When AuCu3-type LaPd$_{3}$ is calculated with PET-OMAD-S (machine-learned potential), the shear modulus (Hill average) is 114.4 GPa, the Young's modulus (Hill average) is 295.3 GPa, the elastic constant C11 is 309.6 GPa, the elastic constant C12 is 197.4 GPa, the elastic constant C44 is 183.7 GPa and the Poisson's ratio (Hill average) is 0.290.
We ran PET-MAD-S 1.6 (machine-learned potential) on Zn2Hg2SSe3 (P3m1) and found that its shear modulus (Hill average) is 19.78 GPa, its Young's modulus (Hill average) is 52.95 GPa, its elastic constant C11 is 78.24 GPa, its elastic constant C12 is 42.04 GPa, its elastic constant C13 is 36.66 GPa and its elastic constant C33 is 107.2 GPa.